Computed values

Formula & Symmetry & Method & Result \\
\hline
orthorhombic RbPtUS$_{3}$ & Cmcm, orthorhombic & r2SCAN meta-GGA & magnetisation μ$_{0M}$ 0.11 T; P(E$_{F}$) 39 % \\
tetragonal Rh$_{2}$MnSi & P4/mmm, tetragonal & r2SCAN meta-GGA & EFG tensor eigenvalue V$_{zz}$ for Si 1.39 ×10²¹ V/m²; η of the EFG at Si 0.00 \\